| Formula | Space group | Functional | Formation energy from the elements [eV atom⁻¹] |
|---|---|---|---|
| ZnOs2O6 | P4_2/mnm | r²SCAN | -1.2 |